Ge2PbSe2Te2 (#12) by mBEEF (remark: doubtful: it includes the strain energy of another functional's geometry) -> energy of formation 0.0 eV/atom
WSO6 (#65) by PBEsol -> energy of formation -1.3 eV/atom
ZrNbSi2P2 (P4mm) by PET-OMAD-S (machine-learned potential) -> energy of formation -0.9 eV/atom
NaGeP (#186) by r2SCAN -> energy of formation -0.4 eV/atom
Ru3Ge (#225) by WC -> energy of formation 0.2 eV/atom
ZrSnSe4 (#10) by LDA (remark: doubtful: it includes the strain energy of another functional's geometry) -> energy of formation -0.8 eV/atom
Hf3TiC2Te2 (#164) by PBEsol -> energy of formation -0.9 eV/atom
CaMgSn2O6 (#31) by r2SCAN -> energy of formation -2.4 eV/atom